First-principles data

* lacunar spinel Mo₄AlS₈ in F4̄3m, No. 216: DFT-r2SCAN density of states within about 0.4 eV of the Fermi level 0.529 states/eV per atom
* manganese disulfide (MnS₂) in Fd3̄m, No. 227: TPSS density of states within about 0.4 eV of the Fermi level 0.306 states/eV per atom, spin polarisation near the Fermi level -12.71 %, largest spin moment on one atom 2.789 μB; vs observed: MnS2 (Pa-3): ordered moment 5 μB (for Mn, 4.2 K)
* Hf3W3Zr2C4 in P3m1: DFT (LDA) density of states within about 0.4 eV of the Fermi level 0.660 states/eV per atom
* Nb₃AlC₂ in P6₃/mmc, No. 194: DFT-PBEsol density of states within about 0.4 eV of the Fermi level 0.286 states/eV per atom
* Ge₂SbInTe₅ in P3m1, No. 156: r2SCAN+rVV10 density of states within about 0.4 eV of the Fermi level 0.233 states/eV per atom
* SnGeSi4P8 in Pm: DFT-PBE density of states within about 0.4 eV of the Fermi level 0.193 states/eV per atom
* MnFe₂PtNi₈ in P4mm, No. 99: DFT-r2SCAN density of states within about 0.4 eV of the Fermi level 0.560 states/eV per atom, spin polarisation near the Fermi level -46.60 %, largest spin moment on one atom 3.712 μB
* IrNb in P4/mmm: TPSS density of states within about 0.4 eV of the Fermi level 0.801 states/eV per atom
* InMn2AlSn2 in P4mm, spins alternating (001) planes: DFT (LDA) density of states within about 0.4 eV of the Fermi level 0.577 states/eV per atom, largest spin moment on one atom 3.007 μB, energy relative to the ferromagnetic start -7.67 meV per Mn atom
* C36 Laves phase TiCo₂, uniaxial strain ∥ [0001]: +1%: DFT-PBEsol density of states within about 0.4 eV of the Fermi level 1.390 states/eV per atom, spin polarisation near the Fermi level -10.20 %, largest spin moment on one atom 0.399 μB, energy relative to the unstrained cell 1.229 meV/atom, uniaxial stress, positive in tension 3.209 GPa
* La₄B₂N₅ in C2/m, No. 12: DFT-PBEsol density of states within about 0.4 eV of the Fermi level 0.142 states/eV per atom
* CaCdFe₄O₈ in R3m, No. 160: DFT-PBE density of states within about 0.4 eV of the Fermi level 0.478 states/eV per atom, spin polarisation near the Fermi level -26.74 %, largest spin moment on one atom 3.525 μB
* Ge₅S₄Se₆ in P3̄m1, No. 164, +3.6% biaxial strain parallel to (0001): rev-vdW-DF2 density of states within about 0.4 eV of the Fermi level 0.309 states/eV per atom, energy relative to the unstrained cell 21.24 meV/atom, mean in-plane stress, positive in tension 3.699 GPa
* Ta2W3CrC6 in Cm: DFT-PBE (remark: doubtful) density of states within about 0.4 eV of the Fermi level 0.450 states/eV per atom
* Cd₇SSe₃Te₃ in Cm, No. 8: vdW-DF-cx density of states within about 0.4 eV of the Fermi level 0.321 states/eV per atom
* CdSnTe2 in Cmmm, +1.5% shear strain between [010] and [001]: DFT (LDA) (remark: doubtful) density of states within about 0.4 eV of the Fermi level 0.214 states/eV per atom